| Formula | Space group | System | Method | Atomic volume [Å³ per atom] |
|---|---|---|---|---|
| TiZrBa2O6 | P4/mmm | -0.5% strain applied along the [001] axis | PBEsol | 13.7 |